formula; space group; case; theory; result
Li₄NbSe₂Cl₃; #160; -; r²SCAN+rVV10, harmonic; "lowest optical phonon at Γ (negative if imaginary) by r2SCAN 54 cm⁻¹; highest phonon at Γ without the LO shift by r2SCAN 420 cm⁻¹; lowest phonon among the waves that double the cell (negative if imaginary) by r2SCAN 23 cm⁻¹; most imaginary phonon (negative, or 0 if there is none) by r2SCAN 0 cm⁻¹; top of the phonon spectrum by r2SCAN 420 cm⁻¹; mean phonon frequency by r2SCAN 207 cm⁻¹"
RbAgS; #194; -; r²SCAN+rVV10, harmonic; "lowest optical phonon at Γ (negative if imaginary) by r2SCAN 54 cm⁻¹; highest phonon at Γ without the LO shift by r2SCAN 207 cm⁻¹; lowest phonon among the waves that double the cell (negative if imaginary) by r2SCAN 33 cm⁻¹; most imaginary phonon (negative, or 0 if there is none) by r2SCAN 0 cm⁻¹; top of the phonon spectrum by r2SCAN 279 cm⁻¹; mean phonon frequency by r2SCAN 121 cm⁻¹"
GaTaO₄; #65; element: Ta; r²SCAN, harmonic; "lowest optical phonon at Γ (negative if imaginary) by r2SCAN 89 cm⁻¹; highest phonon at Γ without the LO shift by r2SCAN 838 cm⁻¹; lowest phonon among the waves that double the cell (negative if imaginary) by r2SCAN 32 cm⁻¹; most imaginary phonon (negative, or 0 if there is none) by r2SCAN 0 cm⁻¹; top of the phonon spectrum by r2SCAN 839 cm⁻¹; mean phonon frequency by r2SCAN 379 cm⁻¹"
Li5Ni3Si4; P-3m1; -; r²SCAN, harmonic; "lowest optical phonon at Γ (negative if imaginary) by r2SCAN 102 cm⁻¹; highest phonon at Γ without the LO shift by r2SCAN 511 cm⁻¹; lowest phonon among the waves that double the cell (negative if imaginary) by r2SCAN 60 cm⁻¹; most imaginary phonon (negative, or 0 if there is none) by r2SCAN 0 cm⁻¹; top of the phonon spectrum by r2SCAN 516 cm⁻¹; mean phonon frequency by r2SCAN 305 cm⁻¹"
KBiF₆; #148; -; r²SCAN, harmonic; "lowest optical phonon at Γ (negative if imaginary) by r2SCAN 89 cm⁻¹; highest phonon at Γ without the LO shift by r2SCAN 554 cm⁻¹; lowest phonon among the waves that double the cell (negative if imaginary) by r2SCAN 35 cm⁻¹; most imaginary phonon (negative, or 0 if there is none) by r2SCAN 0 cm⁻¹; top of the phonon spectrum by r2SCAN 585 cm⁻¹; mean phonon frequency by r2SCAN 240 cm⁻¹"
Cs₃BO₃; #176; -; r²SCAN+rVV10, harmonic; "lowest optical phonon at Γ (negative if imaginary) by r2SCAN 40 cm⁻¹; highest phonon at Γ without the LO shift by r2SCAN 1165 cm⁻¹; lowest phonon among the waves that double the cell (negative if imaginary) by r2SCAN -16 cm⁻¹; most imaginary phonon (negative, or 0 if there is none) by r2SCAN -16 cm⁻¹; top of the phonon spectrum by r2SCAN 1212 cm⁻¹"
BaMg2P2; I4/mmm; element: Ba; r²SCAN, harmonic; "lowest optical phonon at Γ (negative if imaginary) by r2SCAN 57 cm⁻¹; highest phonon at Γ without the LO shift by r2SCAN 352 cm⁻¹; lowest phonon among the waves that double the cell (negative if imaginary) by r2SCAN 28 cm⁻¹; most imaginary phonon (negative, or 0 if there is none) by r2SCAN 0 cm⁻¹; top of the phonon spectrum by r2SCAN 391 cm⁻¹; mean phonon frequency by r2SCAN 210 cm⁻¹"
Tl₂ZnCl₄; #121; -; r²SCAN, harmonic; "lowest optical phonon at Γ (negative if imaginary) by r2SCAN 10 cm⁻¹; highest phonon at Γ without the LO shift by r2SCAN 272 cm⁻¹; lowest phonon among the waves that double the cell (negative if imaginary) by r2SCAN -13 cm⁻¹; most imaginary phonon (negative, or 0 if there is none) by r2SCAN -13 cm⁻¹; top of the phonon spectrum by r2SCAN 289 cm⁻¹"
LuAgSe₂; #164; -; r²SCAN+rVV10, harmonic; "lowest optical phonon at Γ (negative if imaginary) by r2SCAN 46 cm⁻¹; highest phonon at Γ without the LO shift by r2SCAN 178 cm⁻¹; lowest phonon among the waves that double the cell (negative if imaginary) by r2SCAN 25 cm⁻¹; most imaginary phonon (negative, or 0 if there is none) by r2SCAN 0 cm⁻¹; top of the phonon spectrum by r2SCAN 206 cm⁻¹; mean phonon frequency by r2SCAN 111 cm⁻¹"
CsBaSF; #129; -; r²SCAN, harmonic; "lowest optical phonon at Γ (negative if imaginary) by r2SCAN 29 cm⁻¹; highest phonon at Γ without the LO shift by r2SCAN 225 cm⁻¹; lowest phonon among the waves that double the cell (negative if imaginary) by r2SCAN 17 cm⁻¹; most imaginary phonon (negative, or 0 if there is none) by r2SCAN 0 cm⁻¹; top of the phonon spectrum by r2SCAN 256 cm⁻¹; mean phonon frequency by r2SCAN 112 cm⁻¹"
LiBaBi; P63/mmc; -; r²SCAN, harmonic; "lowest optical phonon at Γ (negative if imaginary) by r2SCAN 55 cm⁻¹; highest phonon at Γ without the LO shift by r2SCAN 313 cm⁻¹; lowest phonon among the waves that double the cell (negative if imaginary) by r2SCAN 31 cm⁻¹; most imaginary phonon (negative, or 0 if there is none) by r2SCAN 0 cm⁻¹; top of the phonon spectrum by r2SCAN 327 cm⁻¹; mean phonon frequency by r2SCAN 137 cm⁻¹"
BaXeF₈; #82; -; r²SCAN, harmonic; "lowest optical phonon at Γ (negative if imaginary) by r2SCAN 44 cm⁻¹; highest phonon at Γ without the LO shift by r2SCAN 512 cm⁻¹; lowest phonon among the waves that double the cell (negative if imaginary) by r2SCAN -27 cm⁻¹; most imaginary phonon (negative, or 0 if there is none) by r2SCAN -27 cm⁻¹; top of the phonon spectrum by r2SCAN 528 cm⁻¹"
K₂Sr(OH)₂Se·6H₂O; #99; -; r²SCAN+rVV10, harmonic; "lowest optical phonon at Γ (negative if imaginary) by r2SCAN 51 cm⁻¹; highest phonon at Γ without the LO shift by r2SCAN 3821 cm⁻¹; lowest phonon among the waves that double the cell (negative if imaginary) by r2SCAN 26 cm⁻¹; most imaginary phonon (negative, or 0 if there is none) by r2SCAN 0 cm⁻¹; top of the phonon spectrum by r2SCAN 3822 cm⁻¹; mean phonon frequency by r2SCAN 1015 cm⁻¹"
half-Heusler HfIrSb; -; -; r²SCAN, harmonic; "lowest optical phonon at Γ (negative if imaginary) by r2SCAN 163 cm⁻¹; highest phonon at Γ without the LO shift by r2SCAN 175 cm⁻¹; lowest phonon among the waves that double the cell (negative if imaginary) by r2SCAN 86 cm⁻¹; most imaginary phonon (negative, or 0 if there is none) by r2SCAN 0 cm⁻¹; top of the phonon spectrum by r2SCAN 207 cm⁻¹; mean phonon frequency by r2SCAN 144 cm⁻¹"
Pd₂GaSn; #194; -; r²SCAN, harmonic; "lowest optical phonon at Γ (negative if imaginary) by r2SCAN 45 cm⁻¹; highest phonon at Γ without the LO shift by r2SCAN 198 cm⁻¹; lowest phonon among the waves that double the cell (negative if imaginary) by r2SCAN 32 cm⁻¹; most imaginary phonon (negative, or 0 if there is none) by r2SCAN 0 cm⁻¹; top of the phonon spectrum by r2SCAN 211 cm⁻¹; mean phonon frequency by r2SCAN 124 cm⁻¹"
BeCO₃; #40; -; r²SCAN, harmonic; "lowest optical phonon at Γ (negative if imaginary) by r2SCAN 133 cm⁻¹; highest phonon at Γ without the LO shift by r2SCAN 1690 cm⁻¹; lowest phonon among the waves that double the cell (negative if imaginary) by r2SCAN 49 cm⁻¹; most imaginary phonon (negative, or 0 if there is none) by r2SCAN 0 cm⁻¹; top of the phonon spectrum by r2SCAN 1731 cm⁻¹; mean phonon frequency by r2SCAN 690 cm⁻¹"